According to DFT-LDA, ordered Si0.5Ge0.5 [P63/mmc, hexagonal] has a bulk modulus of 84 GPa. At the r2SCAN meta-GGA level, LiFe6Ga4 [R-3m, rhombohedral] (-4.5% biaxial strain in the (0001) plane) shows a density of states within about 0.4 eV of the Fermi level of 0.454 states/eV per atom, a spin polarisation near the Fermi level of -30.09 % and a largest spin moment on one atom of 2.233 μB.